Simulation summary

formula	space group	system	functional	remark	result
InP (F-43m) with Mg on 6.25% of the In sites (1.2×10²¹ cm⁻³)	-	periodic array of neutral dopants, at the undoped r2SCAN+rVV10 lattice, no spin-orbit coupling	HSE06 on r2SCAN geometries	not checked against measurements	Fermi level below the valence band edge 0.271 eV; Fermi level below the conduction band edge 1.744 eV
a-SiO2 slab with 4.1 surface OH per nm²	-	reaction O-H* + SiMe2(C2H4CF3)(NMe2) → O-SiMe2(C2H4CF3)* + HNMe2 (SiMe2(C2H4CF3)(NMe2) = (dimethylamino)dimethyl(3,3,3-trifluoropropyl)silane), lateral cell area 1.45 nm², under 10 Pa of gas	transition-state theory on r2SCAN+rVV10	not checked against measurements; one patch of a glass that a learned potential made; the slab has a lower form	Arrhenius activation energy of desorption of the gaseous product (250 °C) 0.34 eV; log10 of the prefactor of desorption of the gaseous product in s⁻¹ (250 °C) 15.8; log10 of the rate constant of desorption of the gaseous product in s⁻¹ (250 °C) 12.5
C(0001) (graphite)	-	one impact of a neutral 48 eV Ar atom, θ = 0° from the surface normal, impact parameters b1 = 0.70 Å and b2 = 0.72 Å (both top-layer C), T_slab = 0 K, depth = 0 at the topmost host atom, negative above	r2SCAN molecular dynamics	one trajectory, not a mean	gain in potential energy (at 183.2 fs) 14.61 eV; gain in potential energy (at 349.5 fs) 13.08 eV
aqueous [Ta(C2H3O2)(OH)4(H2O)] complex	-	octahedral, singlet, ligand bound by 1 carboxyl O; ligand, in any protonation state: acetate	ωB97M-V/SMD//B3LYP-D4 with 12 explicit outer waters	-	total intrinsic atomic orbital charge on the outer waters 0.20 e
gas-phase dissociative electron attachment e⁻ + Mo(NtBu)2(NMe2) → Mo(NtBu)2⁻ + NMe2	-	-	r2SCAN-D4//ωB97X-D3(BJ)	not checked against measurements	thermochemical threshold energy at 0 K 2.24 eV
L12 Al3Zr	Pm-3m, No. 221	r2SCAN lattice parameters and atomic positions	LAK	-	ballistic conductance per area (across the (001) plane) 0.767 ×10¹⁵ S/m²; ballistic conductance per area (across the (110) plane) 0.764 ×10¹⁵ S/m²; ballistic conductance per area (across the (111) plane) 0.756 ×10¹⁵ S/m²
p(2×2)-O/Ir(111) (0.25 ML, fcc hollow)	-	surface Ir atom (bonded to H, O and 9 Ir; 1.2 Å below the adsorbate-free surface's top heavy atom) beside reacted B2H6 (split into B2H4 (on Ir and O) and 2 × H (on Ir)), coverage 0.98 × 10¹⁴ cm⁻²	PBEsol ΔSCF on r2SCAN+rVV10 geometries	its lab check passed, but had no case like this; other products may be lower	core-level Ir 4f7/2 binding energy (from the Fermi level, calibrated to one measured line) 60.64 eV; core-level Ir 4f7/2 binding-energy shift (relative to the substrate's own line) -0.17 eV
gas-phase N2H fragmenting into N2 and atomic hydrogen	-	parent molecule: diazenyl radical	ωB97M-V//ωB97X-D3(BJ)	not checked against measurements; the neutral has a lower form	bond dissociation energy at 0 K -0.29 eV
PbSnO3 perovskite	-	fully optimized at 0 GPa, space group R3c, pseudocubic axes chosen so that a ≤ b ≤ c	DFT-PBEsol	not checked against measurements	mean polar displacement of Sn along a 0.087 Å; mean polar displacement of Sn along b 0.087 Å; mean polar displacement of Sn along c 0.087 Å
amorphous InGaZnO4 generated with a cooling rate of 270 K/ps	-	In atom (with a share of the trapped electrons; neighbours O at 2.12, 2.14 and 2.18 Å; nearest metal In at 2.90 Å; 3.11 Å from the defect) at interstitial H (charge -1; as a hydroxyl; nearest metals Ga at 2.5 Å, Ga at 2.6 Å, Zn at 2.6 Å, In at 2.7 Å and Ga at 2.8 Å)	LAK ΔSCF on r2SCAN geometries	not checked against measurements; a learned potential made the glass; it may ionize in a larger cell; metals trap two of the electrons, and in HSE06 such forms are almost never as stable as charge +1; includes a lasting rearrangement of the glass; without the cell's charged background, about 0.2 eV higher per unit of positive charge	core-level In 3d binding-energy shift (relative to its element's mean in the defect-free film) -0.57 eV
WO2F* → WO2* + F* on the Si-terminated tetragonal WSi2(112) surface	-	-	r2SCAN+rVV10//rev-vdW-DF2	the same calculation in rev-vdW-DF2 missed its lab check	activation barrier from the adsorbed reactant 0.62 eV
Si dangling bond back-bonded to two N and one O near the Si2N2O/Si(001) interface	-	3.5 Å into the amorphous Si2N2O from interface 1, total charge +1, reaction: among the atoms of Si-H + H on an anion, a step that breaks O-H and forms H-H	DFT-r2SCAN	one path at one site in one model; a more direct path may be much lower; the H2 is bound to the site; the end was held apart, and is no minimum; a doubtful saddle; no saddle lies above both ends; not checked against measurements	reverse barrier 0.00 eV